First-principles data

rev-vdW-DF2//r²SCAN+rVV10 predicts that the reaction PC4H10O3* → C4H8 + PH2O3* at a full inhibitor layer of butylphosphonic acid (bound by BuPO3H2 → PC4H10O3* + ½ H2; 5.6 per nm²) on clean TiN(100) (1.78 nm² cell) (remark: r2SCAN+rVV10 missed its lab check on layers' densities and losses; other bonds change too; the products may lie far above their lowest places) has a reaction energy (to the adsorbed products) of 1.28 eV. transition-state theory on optB88-vdW//r²SCAN+rVV10 gives bis(1-dimethylamino-2-propoxo)copper adsorbed on a full inhibitor layer of (dimethylamino)trimethylsilane (bound by SiMe3(NMe2) + H* → SiC3H9* + C2H7N; 0.7 per nm²) on methylated a-SiO$_2$ (SiOCH model) with 2.8 Si-CH$_3$ and 1.4 OH per nm² (1.45 nm² cell, gas at 10 Pa) (remark: not checked against measurements; one patch of a glass that a learned potential made; the slab may have a lower form; with estimated vibrations) a log10 of the equilibrium fractional coverage by the intact molecule, ignoring reactions (250 °C) of -4.4. rev-vdW-DF2//r²SCAN+rVV10 predicts that the reaction Al(iBu)3 → Al(iBu)2* + iBu* (Al(iBu)3 = triisobutylaluminium) on clean copper (111) surface (1.48 nm² cell) (remark: not checked against measurements) has a reaction energy (from the separated reactants to the adsorbed products) of -1.35 eV. optB88-vdW//r²SCAN+rVV10 predicts that the reaction SiMe2(nOct)(NMe2) → SiMe2(nOct)* + NMe2* (SiMe2(nOct)(NMe2) = (dimethylamino)dimethyl(octyl)silane) on amorphous HfO$_2$ surface with an OH density of 6.7 nm⁻² (2.39 nm² cell) (remark: r2SCAN+rVV10 missed its lab check on barriers; includes a rearrangement of the surface; one patch of a glass that a learned potential made) has an activation barrier (from the adsorbed state) of 1.53 eV. r²SCAN+rVV10 predicts that bis(cyclopentadienyl)dimethylhafnium adsorbed on a full inhibitor layer of butanethiol (bound by BuSH → C4H9S* + ½ H2; 5.7 per nm²), less one molecule per cell, on clean ruthenium (0001) surface (1.57 nm² cell) has a shortest distance from the molecule's H to an inhibitor's H of 2.14 Å, a height of the precursor's Hf above the undisturbed layer's top heavy atom of 2.5 Å and a net Bader charge of the adsorbed molecule of 0.00 e. optB88-vdW//r²SCAN+rVV10 gives the reaction MoOF4 → MoOF3* + F* at a full inhibitor layer of butanethiol (bound by BuSH → C4H9S* + ½ H2; 6.1 per nm²) on clean tungsten (110) surface (1.48 nm² cell) (remark: not checked against measurements) a reaction energy (from the separated reactants to the adsorbed products) of -1.85 eV.